First-principles data

compound	symmetry	case	method	remark	electron effective mass [m_e]
HfZrO4	Pmmn	-	PBE	-	0.92
Mg2TiSiO6	R3, #146	-3% uniaxial strain along [1-100], other dimensions held	RPBE	-	2.25
HfO2	C2/m, #12	-1.6% biaxial strain in the (100) plane	GLLB-SC	doubtful	0.53
PbMgF4	Pmn2_1, #31	-	LDA	-	1.27
Be2MgZn2O5	Cm, #8	+3% biaxial strain in the (001) plane, other dimensions held	PBEsol	-	0.33
WMoSSe3	Cm, #8	-	PBE+D3(BJ)	doubtful	0.56
BaSrZr2O6	Imm2	-3% biaxial strain in the (010) plane, other dimensions held	PBEsol	-	0.69
MgZnO2	R3m, #160	-2.25% biaxial strain in the (10-10) plane	AM05	-	0.25
Na2MgSe2	Ibam, #72	+2.4% uniaxial strain along [001]	LDA	-	0.20
Al3PAs2	P3m1, #156	-	r2SCAN+D3(BJ)	-	0.33
YSc2In3N6	Cm, #8	-	PBEsol	-	0.20
Bi2S3	-	sheet	r²SCAN	-	0.27
Mg3GeO4	Cm	-	vdW-DF2	-	0.47
Cd6S5Se	P3m1, #156	-	LDA	-	0.09
BaSrTi2O6	Pmm2, #25	+1.6% uniaxial strain along [001]	r²SCAN	-	0.73
Cu3TeS3Cl	R3m, #160	+1% biaxial strain in the (11-20) plane	r²SCAN	doubtful	0.69
MoSeTe	R3m, #160	+4.5% shear strain between [1-100] and [0001]	LDA	doubtful	0.52
CsRbGa6	Cm, #8	-	revPBE	doubtful	0.80
ScTaO4	I-4m2	-	AM05	-	0.46
Zn4GeSiO8	I-4	+3.6% shear strain between [001] and [100]	PBEsol	-	0.29
SiGe3O8	C2, #5	-2% uniaxial strain along [010]	PBEsol	-	0.49
w-BN	P63mc	+2.4% uniaxial strain along [1-100]	GFN1-xTB (tight binding)	-	1.00
BeCd3S2Se2	P3m1, #156	+0.5% biaxial strain in the (11-20) plane	PBE	-	0.13
rock-salt RbH	Fm-3m	+1.5% biaxial strain in the (001) plane, other dimensions held	PBE	doubtful: the differences between the cells may be largely numerical noise or rounding	0.49
BSb	F-43m	-	TASK	-	0.29
BaLa3As3S	P-6m2, #187	-	PBEsol	-	1.12
ScGaAl2O6	R3, #146	-	PBEsol	-	0.47
MgZn5O6	Cm, #8	+1.6% biaxial strain in the (001) plane	vdW-DF-cx	-	0.19
BiSbSeTe2	-	sheet, +4.5% uniaxial strain in its plane, at right angles to a shortest lattice vector	GLLB-SC	-	0.11
HfGeSiO6	P2, #3	-	PBE	-	0.66
Cs2LiBiCl6	P4/mmm, #123	-	PBE	-	0.24
zinc-blende AlP	F-43m	+1.6% biaxial strain in the (111) plane	GLLB-SC	-	0.35